DFT results

thermal ALD of Mo on Mo(110) from MoCl5, then NH3, then H2 (doses: 10 Pa for 2 s then 100 Pa for 10 s then 100 Pa for 10 s, with 5 s purges) was studied in a mean-field microkinetic model on rev-vdW-DF2 (worse than guessing on published processes) (remark: this model missed its lab check; no growth of Mo, with solid MoCl2 favoured; that may be false, as this functional puts deposition too far uphill), where its net Mo loading per cycle at T = 100 °C equals 0.00 atoms/nm² and its net Mo loading per cycle at T = 200 °C equals 0.00 atoms/nm².